Computed values

K5Li3O4 (P-43m) | MACE-MPA-0 (machine-learned potential) (remark: doubtful: the cell and its end members may not have kept one structure) | energy of mixing from Li2O and K2O in the Fm-3m structure: 298.6 meV/atom
K3LiO2 (Pn-3m) | DFT (r2SCAN) (remark: doubtful: the cell and its end members may not have kept one structure) | energy of mixing from Li2O and K2O in the Fm-3m structure: 261.2 meV/atom